DFT results

BiK2RbCl6 in R3 by r²SCAN+rVV10 -> electron eff. mass (ab plane) 3.3 m0, electron effective mass m_e* along the c direction 3.7 m0